At the HSE06 level, the (11$\bar{2}$0) surface plane of LiLuTe$_2$ (P$\bar{3}$m1) (d$_{slab}$ = 4.2 Å) shows a mean nearest-neighbor separation of 2.900 Å, a film thickness t from the outermost nuclear positions of 2.765 Å and a shortest interatomic contact of 2.899 Å.

At the PBEsol level, the (10$\bar{1}$0) surface plane of BaCu$_2$Al (R$\bar{3}$m) (d$_{slab}$ = 7.4 Å) shows a mean nearest-neighbor separation of 2.592 Å, a film thickness t from the outermost nuclear positions of 6.051 Å and a shortest interatomic contact of 2.378 Å.

At the HSE06 level, the (11-20) surface of Hg3Zn2Te5 (R3m) (6.7 Å film) shows a mean nearest-neighbor separation of 2.688 Å, a film thickness t from the outermost nuclear positions of 5.049 Å and a shortest interatomic contact of 2.604 Å.

At the r2SCAN level, the (110) surface plane of LaPtGe$_3$ (P2/m) (d$_{slab}$ = 12.0 Å) shows a mean nearest-neighbor separation of 2.580 Å, a film thickness t from the outermost nuclear positions of 10.90 Å and a shortest interatomic contact of 2.408 Å.

According to r2SCAN, the (100) surface plane of Zr$_2$TiGe$_2$ (P4/mbm) (d$_{slab}$ = 10.4 Å) has a mean nearest-neighbor separation of 2.669 Å, a film thickness t from the outermost nuclear positions of 9.092 Å and a shortest interatomic contact of 2.575 Å.

At the r2SCAN level, the (100) surface of Zr2Si (I4/mmm) (3.9 Å film) shows a mean nearest-neighbor separation of 2.669 Å, a film thickness t from the outermost nuclear positions of 2.297 Å and a shortest interatomic contact of 2.622 Å.

According to r2SCAN, the (100) surface plane of SrScAs (P4/nmm) (d$_{slab}$ = 6.4 Å) has a mean nearest-neighbor separation of 2.864 Å, a film thickness t from the outermost nuclear positions of 4.860 Å and a shortest interatomic contact of 2.647 Å.

According to r2SCAN, the (010) surface plane of ordered MoP$_{1.5}$As$_{0.5}$ (Cm) (d$_{slab}$ = 9.4 Å) has a mean nearest-neighbor separation of 2.310 Å, a film thickness t from the outermost nuclear positions of 8.217 Å and a shortest interatomic contact of 2.194 Å.

According to r2SCAN, the (110) surface plane of Pd$_4$CuAl$_3$ (P4/mmm) (d$_{slab}$ = 4.3 Å) has a mean nearest-neighbor separation of 2.541 Å, a film thickness t from the outermost nuclear positions of 2.207 Å and a shortest interatomic contact of 2.504 Å.

At the r2SCAN level, the (10-10) surface of Be2Ru (P63/mmc) (3.7 Å film) shows a mean nearest-neighbor separation of 2.209 Å, a film thickness t from the outermost nuclear positions of 2.608 Å and a shortest interatomic contact of 2.059 Å.

According to r2SCAN, the (100) surface of FePt4 (I4/m) (6.1 Å film) has a mean nearest-neighbor separation of 2.645 Å, a film thickness t from the outermost nuclear positions of 5.183 Å and a shortest interatomic contact of 2.631 Å.

At the HSE06 level, the (100) surface plane of ordered Ga$_{0.4}$Al$_{0.6}$Sb (I$\bar{4}$m2) (d$_{slab}$ = 6.5 Å) shows a mean nearest-neighbor separation of 2.656 Å, a film thickness t from the outermost nuclear positions of 4.872 Å and a shortest interatomic contact of 2.643 Å.

At the r2SCAN level, the (001) surface plane of BaSrGe$_3$ (Cmcm) (d$_{slab}$ = 10.5 Å) shows a mean nearest-neighbor separation of 2.867 Å, a film thickness t from the outermost nuclear positions of 9.036 Å and a shortest interatomic contact of 2.445 Å.

According to r2SCAN, the (100) surface plane of AuAg$_2$In (I4/mmm) (d$_{slab}$ = 4.1 Å) has a mean nearest-neighbor separation of 2.828 Å, a film thickness t from the outermost nuclear positions of 2.734 Å and a shortest interatomic contact of 2.825 Å.

According to r2SCAN, the (010) surface plane of Sc$_5$Bi (Cmmm) (d$_{slab}$ = 20.9 Å) has a mean nearest-neighbor separation of 3.170 Å, a film thickness t from the outermost nuclear positions of 19.15 Å and a shortest interatomic contact of 3.136 Å.

According to r2SCAN, the (010) surface plane of PdNiGe$_2$ (P2$_1$/m) (d$_{slab}$ = 7.0 Å) has a mean nearest-neighbor separation of 2.351 Å, a film thickness t from the outermost nuclear positions of 5.236 Å and a shortest interatomic contact of 2.280 Å.

According to HSE06, the (11$\bar{2}$0) surface plane of InGaAlAs$_3$ (P3m1) (d$_{slab}$ = 8.2 Å) has a mean nearest-neighbor separation of 2.467 Å, a film thickness t from the outermost nuclear positions of 7.053 Å and a shortest interatomic contact of 2.423 Å.

According to PBEsol, the (10-10) surface of Ca2LaGa6 (P6/mmm) (12.7 Å film) has a mean nearest-neighbor separation of 2.736 Å, a film thickness t from the outermost nuclear positions of 10.86 Å and a shortest interatomic contact of 2.456 Å.

According to r2SCAN, the (110) surface plane of MgSc$_3$Ni$_2$ (P4/mmm) (d$_{slab}$ = 8.9 Å) has a mean nearest-neighbor separation of 2.640 Å, a film thickness t from the outermost nuclear positions of 6.794 Å and a shortest interatomic contact of 2.463 Å.

According to PBEsol, the (001) surface plane of SrCuGe (P2$_1$3) (d$_{slab}$ = 12.9 Å) has a mean nearest-neighbor separation of 2.584 Å, a film thickness t from the outermost nuclear positions of 11.43 Å and a shortest interatomic contact of 2.275 Å.

At the r2SCAN level, the (010) surface plane of In$_2$AlAs$_3$ (Imm2) (d$_{slab}$ = 12.6 Å) shows a mean nearest-neighbor separation of 2.521 Å, a film thickness t from the outermost nuclear positions of 10.84 Å and a shortest interatomic contact of 2.459 Å.

At the r2SCAN level, the (001) surface plane of Ti$_5$In$_6$ (Immm) (d$_{slab}$ = 19.8 Å) shows a mean nearest-neighbor separation of 2.847 Å, a film thickness t from the outermost nuclear positions of 18.48 Å and a shortest interatomic contact of 2.797 Å.

At the PBEsol level, the (110) surface of MnFe4PtNi4 (P4mm) (7.2 Å film) shows a mean nearest-neighbor separation of 2.445 Å, a film thickness t from the outermost nuclear positions of 6.193 Å and a shortest interatomic contact of 2.395 Å.

According to HSE06, the (001) surface plane of YMoO$_3$ (Pnma) (d$_{slab}$ = 10.4 Å) (remark: not the ground state) has a mean nearest-neighbor separation of 2.096 Å, a film thickness t from the outermost nuclear positions of 9.658 Å and a shortest interatomic contact of 1.984 Å.

At the PBEsol level, a (100) film of Ta4W (about 7 Å thick ({210} on the underlying cubic axes), with V for the outermost Ta) shows a mean nearest-neighbor separation of 2.638 Å, a vertical height h between the lowest and highest atoms of 5.803 Å and a first-neighbor distance from a substitutional site to the film's host atoms of 2.539 Å.

At the PBEsol level, the (010) surface plane of BiAlTe$_3$ (P2$_1$/m) (d$_{slab}$ = 16.6 Å) shows a mean nearest-neighbor separation of 2.732 Å, a film thickness t from the outermost nuclear positions of 15.79 Å and a shortest interatomic contact of 2.567 Å.

According to PBEsol, a (110)-oriented film of TiRu$_2$Ni$_3$Al$_4$ (around 8 angstroms thick, outermost aluminum swapped out for platinum) has a mean nearest-neighbor separation of 2.455 Å, a vertical height h between the lowest and highest atoms of 6.569 Å and a first-neighbor distance from a substitutional site to the film's host atoms of 2.481 Å.

At the PBEsol level, the (11$\bar{2}$0) surface plane of CoPd$_2$Ni (R3m) (d$_{slab}$ = 4.0 Å) shows a mean nearest-neighbor separation of 2.420 Å, a film thickness t from the outermost nuclear positions of 2.711 Å and a shortest interatomic contact of 2.192 Å.

According to HSE06, the (010) surface plane of ordered In$_{0.2}$Ga$_{0.2}$Al$_{0.6}$Sb (Cm) (d$_{slab}$ = 4.4 Å) has a mean nearest-neighbor separation of 2.635 Å, a film thickness t from the outermost nuclear positions of 3.005 Å and a shortest interatomic contact of 2.607 Å.

At the PBEsol level, the (001) surface of MnAlSi (P4/nmm) (22.8 Å film) shows a mean nearest-neighbor separation of 2.441 Å, a film thickness t from the outermost nuclear positions of 20.67 Å and a shortest interatomic contact of 2.392 Å.

At the r2SCAN level, the (101) surface of Th2Ge (I4/mcm) (4.6 Å film) shows a mean nearest-neighbor separation of 3.005 Å, a film thickness t from the outermost nuclear positions of 2.833 Å and a shortest interatomic contact of 2.970 Å.

According to r2SCAN, the (10$\bar{1}$1) surface plane of TiCo$_6$Si$_6$ (P6/mmm) (d$_{slab}$ = 3.6 Å) has a mean nearest-neighbor separation of 2.275 Å, a film thickness t from the outermost nuclear positions of 4.473 Å and a shortest interatomic contact of 2.233 Å.